GeSi₂ in P2/m, #10, Sn on the Si site (next to 2 Ge and 2 Si), 1 in 16 / r²SCAN / substitution energy E_sub 0.64 eV
CuPN2 in I-42d, Sn substituting for Cu, 1 in 8 / WC (remark: doubtful: it includes the strain energy of another functional's geometry) / substitution energy E_sub 4.66 eV
MnK₂Cl₄Br₂ in I4/mmm, #139, Re on the Mn site, 1 in 4 / r2SCAN+rVV10 / substitution energy E_sub 1.53 eV
InGa4Al3P8 in Pm, Ge substituting for Ga (site 3 of 3), 1 in 8 / HSE06 (remark: doubtful: it includes the strain energy of another functional's geometry) / substitution energy E_sub 1.95 eV